crystal; system; method; remark; ideal coercive field from the steepest point of the switching energy profile, forward [MV/cm]; intrinsic coercive field from max. dE/dP along the path, backward switching [MV/cm]
wurtzite AlN doped with Hf (6.25% of cation sites), charge-compensated by cation vacancies (2.08% of cation sites); (0001) thin film, in-plane biaxial strain +2%, one Al44Hf3N48 quasirandom supercell, homogeneous ferroelectric switching along the path through the planar h-BN-like configuration; DFT-LDA; "the same calculation in r2SCAN+rVV10 missed its lab check; real films switch at far lower fields"; 18.9; 18.9
La- and Nb-codoped o-ZrO2 (Pca2₁), La at 6.25% and Nb at 6.25% of the cation sublattice; ε = 0% (biaxial), (001) film, Zr28La2Nb2O64 SQS supercell, uniform P reversal along the tetragonal-mediated path; DFT (r2SCAN); "the same calculation in r2SCAN+rVV10 missed its lab check; real films switch at far lower fields"; 6.9; 6.2
polar orthorhombic (Pca21) HfO2 with Lu on 6.25% of the cation sites and compensating vacancies on 1.56% of the O sites; (001) film at 0% biaxial strain, one quasi-random Hf30Lu2O63 cell, uniform polarization reversal with oxygen crossing the cation planes, through Pbcm; r2SCAN+rVV10; "this method missed its lab check; real films switch at far lower fields"; 19.0; 18.3
polar orthorhombic (Pca21) ZrO2 with Ba on 6.25% of the cation sites and Ta on 12.5% of the cation sites; stress-free, one quasi-random Zr26Ta4Ba2O64 cell, uniform polarization reversal with the polar and spacer layers swapping roles; DFT (r2SCAN); "the same calculation in r2SCAN+rVV10 missed its lab check; real films switch at far lower fields"; 8.6; 7.8
polar orthorhombic (Pca21) HfO2 with In on 6.25% of the cation sites and compensating vacancies on 1.56% of the O sites; (111) film at 0% biaxial strain, one quasi-random Hf30In2O63 cell, uniform polarization reversal with the polar and spacer layers swapping roles; DFT (r2SCAN); "the same calculation in r2SCAN+rVV10 missed its lab check; another path to the same state is lower; real films switch at far lower fields"; 13.4; 12.8
wurtzite-structure AlN containing 4.17 at.% beryllium and 4.17 at.% tin relative to total cations; stress-free, one Al44Be2Sn2N48 SQS, homogeneous ferroelectric reversal along the path through the layered-hexagonal nonpolar reference; DFT-LDA; "the same calculation in r2SCAN+rVV10 missed its lab check; real films switch at far lower fields"; 27.5; 28.0
polar Pca2₁ phase of HfO2 with 6.25 cat.% Nd and compensating vacancies on 1.56% of O sites; (001)-oriented film at -2% epitaxial strain, biaxial, one Hf30Nd2O63 special quasirandom structure, uniform switching through the Pbcm phase, oxygen ions passing through the cation planes; r2SCAN+rVV10; "this method missed its lab check; real films switch at far lower fields"; 18.9; 17.6
ferroelectric orthorhombic Hf0.5Zr0.5O2 (space group Pca21) with 3.12% of the anion sites occupied by Se; fully relaxed, one Hf16Zr16O62Se2 SQS, uniform shift-across (SA) switching path through Pbcm, O passing through the cation planes; DFT-LDA; "the same calculation in r2SCAN+rVV10 missed its lab check; real films switch at far lower fields"; 12.6; 13.7